{"compound": "cubic barium strontium gold antimonide BaSrAuSb", "space_group": "F-43m", "method": "r²SCANh", "volume [Å³ per atom]": 33.0}
{"compound": "rhombohedral zinc lead fluoride ZnPbF6", "space_group": "R-3", "system": "under uniaxial strain of +3% in the [1-100] direction", "method": "G0W0+BSE", "binding energy of the lowest direct exciton [eV]": 0.988, "refractive index at 589 nm with excitons": 1.577}
{"compound": "orthorhombic rubidium gold iodide Rb4AuI3", "space_group": "Cmmm", "system": "pressure: 6 GPa", "method": "r²SCAN+D4", "volume [Å³ per atom]": 36.2}
{"compound": "hexagonal indium aluminum oxide In3AlO6", "space_group": "P-6m2", "system": "uniaxial [11-20] strain of +1.6%, laterally clamped", "method": "PBEsol", "energy relative to the unstrained cell [meV/atom]": 2.077, "uniaxial stress, positive in tension [GPa]": 3.974}
{"compound": "AuInPd", "space_group": "F-43m", "method": "LDA", "remark": "doubtful: it includes the strain energy of another functional's geometry", "energy of mixing from AuIn2 and AuPd2 in the Fm-3m structure [meV/atom]": -226.1}
{"compound": "tetragonal Cu-Au-Sn compound CuAuSn", "space_group": "I4/mmm", "system": "+1% (001) biaxial strain", "method": "HSE06", "lowest optical phonon at the zone centre (negative if imaginary) [cm⁻¹]": 41.75}
{"compound": "tetragonal nickel aluminum carbide Ni8Al3C", "space_group": "P422", "method": "PBEsol", "remark": "without LO-TO splitting", "top optical phonon [cm⁻¹]": 537}
{"compound": "orthorhombic NiAsTe", "space_group": "Pmn21", "method": "r2SCAN", "density [g/cm³]": 7.440, "mean distance to the nearest neighbour [Å]": 2.463, "lattice constant a [Å]": 3.812, "lattice constant b [Å]": 5.035, "lattice constant c [Å]": 6.076, "mean distance from the Te site to its 4 nearest neighbours [Å]": 2.612}
{"compound": "tetragonal Zr-Mn-Pt compound ZrMnPt", "space_group": "P4/nmm", "method": "MS1", "remark": "not the ground state", "energy of formation [eV per atom]": -0.54}
{"compound": "cubic Ca-Ni-Pd compound Ca2NiPd", "space_group": "Fm-3m", "system": "with the lattice vectors of Ca2PtPd", "method": "HSE06", "remark": "doubtful: the cells may be in different spin or electronic states, so their differences needn't come from the stated change", "lowest optical phonon at the zone centre (negative if imaginary) [cm⁻¹]": 69.42}
{"compound": "Hg4STe3", "space_group": "R3m", "method": "PBEsol", "elastic constant C44 [GPa]": 11.89, "Poisson's ratio (Hill average)": 0.361, "longitudinal speed of sound in a polycrystal [km/s]": 2.818, "transverse speed of sound in a polycrystal [km/s]": 1.315, "elastic Debye temperature [K]": 138.7}
{"compound": "cubic potassium tantalum bismuth oxide K2TaBiO6", "space_group": "Fm-3m", "method": "LDA", "remark": "doubtful: it includes the strain energy of another functional's geometry", "energy of formation [eV per atom]": -2.23}
{"compound": "rhombohedral indium aluminum antimonide In4AlSb5", "space_group": "R3m", "method": "PBEsol", "volume [Å³ per atom]": 33.5}
{"compound": "trigonal strontium titanium vanadium oxide SrTiV2O8", "space_group": "P-3m1", "system": "with the lattice vectors of SrHfV2O8", "method": "r²SCAN0", "computed smallest direct gap [eV]": 4.840}
{"compound": "hexagonal tungsten cobalt germanide WCoGe", "space_group": "P63mc", "method": "HSE06", "density of states within about 0.2 eV of the Fermi level [states/eV per atom]": 0.495, "shear modulus (Hill average) [GPa]": 92.44, "Young's modulus (Hill average) [GPa]": 240.5, "elastic constant C11 [GPa]": 401.7, "elastic constant C12 [GPa]": 166.6, "elastic constant C13 [GPa]": 122.1}
{"compound": "monoclinic rubidium thallium indium bromide Rb2TlInBr4", "space_group": "P2/m", "method": "r2SCAN", "lowest optical phonon at the zone centre (negative if imaginary) [cm⁻¹]": 16.98, "mean electronic relative permittivity": 3.308, "long-wavelength refractive index (mean over directions)": 1.819}